Calculated properties

crystal, symmetry, functional, result
Ca4NF5, "Immm, #71", r2SCAN+rVV10, formation energy -3.46 eV per atom
YbCd2P2, "P-3m1, #164", r²SCAN, volume 21.8 Å³ per atom
La2Si6O15, "R-3c, #167", "r2SCAN, of the electrons alone, at long wavelengths", refractive index 1.664; birefringence 0.017
KEuSnF6, "P-6, #174", r2SCAN+rVV10, volume 14.1 Å³ per atom
Zn3ONBr, "P3m1, #156", r2SCAN+rVV10, calculated least direct gap 0.08 eV
K2PdH5, P4/mmm, r²SCAN, magnetic moment 0.00 μB per atom
Na2CoInH6, Fm-3m, "r2SCAN, averaged at 300 K", mean hole mass 0.04 mₑ
MgPtTe, F-43m, r2SCAN+rVV10, density 9.08 g/cm³; energy above competing phases 77 meV/atom; cohesive energy 4.19 eV/atom; states at Fermi level 0.13 per eV per atom
Sc2Au, "I4/mmm, #139", LDA, formation energy -0.53 eV per atom
Bi2GaReO8, "Pm, #6", r²SCAN, calculated least direct gap 3.07 eV
TiBCl, P-3m1, PBEsol, formation energy -1.40 eV per atom
MoO3, Cc, r²SCAN, hydrostatic piezoelectric coefficient 18.0 pC/N; largest piezoelectric shear coefficient 351.9 pC/N; largest coupling of a shear thickness vibration 84.4 %
Li2ZnF4, "C2/m, #12", "r2SCAN, of the electrons alone, at long wavelengths", refractive index 1.412; birefringence 0.050
AuHS, C2/m, HSE06, calculated band gap 1.97 eV
TiCu2Zn, "Fm-3m, #225", isotropic Eliashberg theory in PBEsol, superconducting temperature by isotropic Eliashberg theory 0.0 K
bismuth oxyiodide (BiOI), "I4/mmm, #139", r2SCAN+rVV10, magnetic moment 0.00 μB per atom